Simulation summary

compound; case; functional; remark; base-10 logarithm of the equilibrium fractional coverage of the intact adsorbate at 250 °C, without reactions
bare Ru(0001) slab; tris(tert-butoxy)(hydroxy)silane adsorbed, lateral cell area 1.01 nm², under 10 Pa of gas; transition-state theory on optB88-vdW//r2SCAN+rVV10; "not checked against measurements; crowded by its periodic images"; 0.0
methylated amorphous SiO2 (a model of SiOCH), with 2.8 Si-CH3 and 1.4 OH per nm²; tetrakis(dimethylamido)hafnium adsorbed, 1.45 nm² cell, gas at 10 Pa; transition-state theory on r2SCAN+rVV10; "not checked against measurements; one patch of a glass that a learned potential made; the slab may have a lower form"; -7.8
amorphous Si3N4 with 4.3×10¹⁴ cm⁻² NH2 and 4.3×10¹⁴ cm⁻² NH; "(benzene)(1,3-cyclohexadiene)ruthenium adsorbed on a full inhibitor layer of acetylacetone (enol) (bound by Hacac + NH2* → C5H7O2* + NH3; 3.4 per nm²), less one molecule per cell,, lateral cell area 1.16 nm², under 10 Pa of gas"; transition-state theory on HSE06-D3(BJ)//r2SCAN+rVV10; "not checked against measurements; one patch of a glass that a learned potential made; the slab has a lower form; with estimated vibrations"; -8.7
a-Al2O3 with a surface OH coverage of 7.2 per nm²; "trimethylaluminium adsorbed on a full inhibitor layer of bis(dimethylamino)dimethylsilane (bound by SiMe2(NMe2)2 + H* → SiC4H12N* + C2H7N; 1.8 per nm²), less one molecule per cell,, lateral cell area 1.11 nm², under 10 Pa of gas"; transition-state theory on HSE06-D3(BJ)//r2SCAN+rVV10; "not checked against measurements; one patch of a glass that a learned potential made; the slab has a lower form; with estimated vibrations"; 0.0
AlN(0001) with a mixed 3:1 NH2:NH3 termination, one group on every top Al atom; bis(ethylbenzene)molybdenum adsorbed, lateral cell area 1.00 nm², under 10 Pa of gas; transition-state theory on HSE06-D3(BJ)//r2SCAN+rVV10; "not checked against measurements; a structure isn't fully relaxed; the polar slab has an unscreened field"; -5.4
bare W(110) slab; MoOF4 adsorbed, lateral cell area 1.13 nm², under 10 Pa of gas; transition-state theory on r2SCAN+rVV10; the adsorbed molecule has a nearly broken bond; 0.0
amorphous TiO2 with 4.1 OH per nm²; (cyclopentadienyl)tris(dimethylamido)hafnium adsorbed, 1.46 nm² cell, gas at 10 Pa; transition-state theory on rev-vdW-DF2//r2SCAN+rVV10; "not checked against measurements; one patch of a glass that a learned potential made; the adsorbed molecule has a nearly broken bond"; -5.7
bare Mo(110) slab; "tricarbonyl(trimethylenemethane)ruthenium adsorbed on a full inhibitor layer of trimethoxy(propyl)silane (bound by Si(nPr)(OMe)3 → SiC5H13O2* + CH2O* + ½ H2; 2.0 per nm²), lateral cell area 1.54 nm², under 10 Pa of gas"; transition-state theory on optB88-vdW//r2SCAN+rVV10; "not checked against measurements; with estimated vibrations"; -6.4
bare Cu(111); tricarbonyl(cycloheptatriene)molybdenum adsorbed, 0.88 nm² cell, gas at 10 Pa; transition-state theory on optB88-vdW//r2SCAN+rVV10; "not checked against measurements; the adsorbed molecule has a nearly broken bond"; -6.1
TiN(100) (clean surface); "(1-ethyl-1,4-cyclohexadiene)(ethylbenzene)ruthenium adsorbed on a full inhibitor layer of butanethiol (bound by BuSH → C4H9S* + ½ H2; 5.6 per nm²), lateral cell area 1.78 nm², under 10 Pa of gas"; transition-state theory on optB88-vdW//r2SCAN+rVV10; "not checked against measurements; the reference layer relaxed to a lower form; with estimated vibrations"; -9.1
bare NiSi(010), in the setting Pnma, whose b is the shortest axis; MoCl5 adsorbed, 1.13 nm² cell, gas at 10 Pa; transition-state theory on rev-vdW-DF2//r2SCAN+rVV10; "not checked against measurements; the slab has a lower form"; 0.0
clean (001) surface of C54-TiSi2; "tetrakis(dimethylamido)hafnium adsorbed on a full inhibitor layer of (dimethylamino)trimethylsilane (bound by SiMe3(NMe2) → SiC3H9* + C2H6N*; 1.3 per nm²), lateral cell area 1.57 nm², under 10 Pa of gas"; transition-state theory on optB88-vdW//r2SCAN+rVV10; "not checked against measurements; the slab has a lower form; with estimated vibrations"; -7.3